DFT results

With r²SCAN, we obtain for ScTi5 (C2/c) an average atomic basin volume of scandium from Bader analysis of 13.1 Å³ and an average atomic basin volume of titanium from Bader analysis of 19.0 Å³.
With r2SCAN+rVV10, we obtain for RhF6 (Pnma) an average atomic basin volume of rhodium from Bader analysis of 8.8 Å³ and an average atomic basin volume of fluorine from Bader analysis of 13.5 Å³.
Calculations on Au2MnPd (P4/mmm) with r²SCAN yield an average atomic basin volume of manganese from Bader analysis of 10.9 Å³, an average atomic basin volume of palladium from Bader analysis of 15.9 Å³ and an average atomic basin volume of gold from Bader analysis of 19.3 Å³.
With r²SCAN, we obtain for Ag6AlGa (P4/mmm) an average atomic basin volume of silver from Bader analysis of 17.8 Å³, an average atomic basin volume of gallium from Bader analysis of 15.7 Å³ and an average atomic basin volume of aluminum from Bader analysis of 11.9 Å³.
With r2SCAN+U, we obtain for CuMnO6Te (Pc) an average atomic basin volume of copper from Bader analysis of 8.2 Å³, an average atomic basin volume of manganese from Bader analysis of 6.8 Å³, an average atomic basin volume of tellurium from Bader analysis of 8.6 Å³ and an average atomic basin volume of oxygen from Bader analysis of 11.6 Å³.
Calculations on As2Ba3O (Pbam) with r2SCAN+rVV10 yield an average atomic basin volume of barium from Bader analysis of 27.4 Å³, an average atomic basin volume of arsenic from Bader analysis of 36.0 Å³ and an average atomic basin volume of oxygen from Bader analysis of 17.6 Å³.
Calculations on LaY2Cu2Al7 (R-3m) with r²SCAN yield an average atomic basin volume of lanthanum from Bader analysis of 22.2 Å³, an average atomic basin volume of yttrium from Bader analysis of 16.9 Å³, an average atomic basin volume of copper from Bader analysis of 20.6 Å³ and an average atomic basin volume of aluminum from Bader analysis of 18.4 Å³.
With r2SCAN+rVV10, we obtain for AgAuC4F12O12S4 (C2/c) an average atomic basin volume of silver from Bader analysis of 19.2 Å³, an average atomic basin volume of gold from Bader analysis of 17.8 Å³, an average atomic basin volume of carbon from Bader analysis of 3.2 Å³, an average atomic basin volume of sulfur from Bader analysis of 5.0 Å³, an average atomic basin volume of oxygen from Bader analysis of 15.2 Å³ and an average atomic basin volume of fluorine from Bader analysis of 15.0 Å³.